DFT results

r2SCAN+U+rVV10 predicts that CsAgCo₂Cl₈ in P1 has an effective hole mass along a direction 15 degrees from the crystallographic b axis of 7.1 m0, a hole mass 8° off [11−1] of 9.3 m0 and a hole mass 30° off [111] of 19 m0.